DFT results

According to EAM (force field), β1-AlCu3 has a lowest ω_opt(Γ) (< 0 if imaginary) of 160.9 cm^-1.
According to DFT-PBE, InAlN2 (P-4m2) has a m_e* of 0.15 m_0.
At the SevenNet-l3i5 (machine-learned potential) level, InSn2Cu7Ag2 (P3m1) (remark: without LO-TO splitting) shows a highest optical phonon frequency at Γ of 176 cm^-1.
At the LAK level, HfCd (P4/nmm) shows a near-Fermi-level density of states (DOS, window half-width ≈ 0.2 eV) of 0.405 states/eV per atom and an average band velocity magnitude at E_F of 5.517 10⁵ m/s.
Experiment gives SiO2 (α-quartz, P3121) a band gap of 8.9 eV. At the HSE06@PBE level, orthorhombic tridymite (SiO2) (C2221) shows a computed VBM–CBM gap of 7.3 eV.
According to revTPSS, a sheet of WMoS2Se2 (+1.5% biaxial strain in its plane) has an electron affinity χ of 4.2 eV.
At the DFT-PBEsol level, chalcopyrite InAgSe2 shows a lowest ω_opt(Γ) (< 0 if imaginary) of 25.92 cm^-1.
At the PW91 level, MgNiO2 (R-3m) (+2.4% biaxial strain in the (0001) plane) shows a m_e* of 1.87 m_0.
According to MACE-MPA-0 (machine-learned potential), InGa5As2N8 (P-42m) has an E_form of 0.0 eV/atom.
When LuLaO3 (perovskite, Pnma) is measured, the optical gap is 5.6 eV. At the PBE0@PBE level, LuLaO3 (P-3m1) (remark: doubtful) shows a computed VBM–CBM gap of 6.1 eV.
According to GFN1-xTB (tight binding), MoW3S8 (Imm2) (remark: doubtful) has a m_e* of 0.88 m_0.
In the lab, Fe0.5Ni0.5 (alloy, Fm-3m) shows a saturation moment per atom of 1.56 μB (single crystal, 300 K, disordered, volume magnetization). At the revTPSS level, NiFe (R-3m) shows a net magnetization of 1.6 Bohr magnetons per atom.
According to SCAN, Al2LuYO6 (R3) has a m_e* of 0.50 m_0.
At the DFT-PBEsol level, ZnHg2MgSe4 (Pmm2) shows a volume of 27 Å^3/atom.
At the DFT-PBEsol level, RuPt2Ni (P4/mmm) (-3.6% uniaxial strain along [110]) shows a near-Fermi-level density of states (DOS, window half-width ≈ 0.2 eV) of 1.468 states/eV per atom, a strain-induced change in total energy of 26.85 meV/atom and a uniaxial stress σ (positive in tension) of -18.45 GPa.
According to DFT-PBEsol, TaNb3As2Bi2 (Pmm2) (+4.5% uniaxial strain parallel to [001]) has a volume of 20 Å^3/atom.